DFT results

RuNb5 [P4/mmm] (+0.8% axial strain in the [100] direction) was studied in HSE, where its average DOS within approximately ±0.2 eV of the Fermi level equals 0.666 states/eV per atom, its ΔE vs. the undeformed cell equals 0.637 meV per atom and its stress along the uniaxial loading direction (positive for tension) equals 0.826 GPa. Within r²SCAN, In4CuSb [C2/m] (at the lattice parameters of AgIn4Sb) is found to have an average DOS within approximately ±0.2 eV of the Fermi level of 0.424 states/eV per atom. Within OFR2, AlMn2Si [I4mm] is found to have an average DOS within approximately ±0.2 eV of the Fermi level of 0.580 states/eV per atom and a Fermi-surface average of vF of 2.091 10⁵ m/s. Within r²SCAN, CoSrSi [P4/nmm] is found to have an average DOS within approximately ±0.2 eV of the Fermi level of 0.521 states/eV per atom, a direction-averaged Drude plasma frequency of 3.291 eV, an in-plane Drude plasma frequency of 3.166 eV, a Drude ħω_p (c-axis component) of 3.526 eV, a directionally averaged resistivity–mean free path product of 20.90 10⁻¹⁶ Ω m² and a (ρλ)_ab of 21.78 10⁻¹⁶ Ω m².